crystal; system; method; remark; quadrupole coupling C_Q of ⁷¹Ga [MHz]
InGaZnO4 in the amorphous state; "Ga atom (bonded to 4 O; 2.99 Å from the defect) at interstitial H (charge +1; as a hydroxyl; nearest metals Ga at 2.4 Å, Zn at 2.5 Å, Zn at 2.7 Å, Zn at 2.8 Å and Ga at 2.9 Å)"; LAK on r2SCAN geometries; "such values missed their lab check; a learned potential made the glass; includes a lasting rearrangement of the glass"; 22.2